First-principles data

We ran HSE on the cesium yttrium cobalt sulfide CsYCoS₃ (Cmcm, #63) and found that its theoretical E_gap is 2.5 eV.

We ran Boltzmann equation in r²SCAN+rVV10 on CuPt-ordered In₂AsP (temperature: 300) and found that its mean phonon thermal conductivity κph at 300 K calculated using r2SCAN with van der Waals corrections is 33.3 W/m·K, its smallest eigenvalue of the κL tensor at 300 K (r2SCAN-BTE) is 32.94 W/m·K, its ratio of largest to smallest principal lattice thermal conductivity at 300 K from the phonon Boltzmann equation at the r²SCAN level is 1.03, its ⟨Γ/ω⟩ (phonon BTE, r2SCAN, 300 K) is 0.80 % and its fractional contribution of intermode tunnelling to κph at T = 300 K from the phonon Boltzmann equation in r2SCAN is 0.00 %.

We ran r²SCAN on Mg3SnN (Pm-3m) and found that its theoretical E_gap is 0.0 eV.

When the (112) surface of Ba4AgHgGeAs (P4/mmm) is calculated with r²SCAN+rVV10, the surface energy γ is 0.7 J/m^2.

We ran r²SCAN+U on Cs₅NiO₂(O₂)₂ (P1, #1) and found that its theoretical E_gap is 0.5 eV.

When the (101) surface of Ni17BeGe6 (P4/nmm) (no spin) is calculated with r²SCAN, the surface energy γ is 2.1 J/m^2.

When RbSn2P2 (R-3m) is calculated with r²SCAN, the crystallographic density Dx is 4.64 g/cm^3, the energy relative to competing phases is 32 meV per atom, the cohesion energy is 3.10 eV/atom and the DOS(EF) is 0.30 per eV per atom.

When copper chromium diselenide (CuCrSe₂) (R3m, #160) is calculated with HSE06, on the structure from r²SCAN+rVV10, of the electrons alone, at long wavelengths, the index of refraction calculated with HSE06 is 3.282 and the birefringence Δn calculated with HSE06 is 0.156.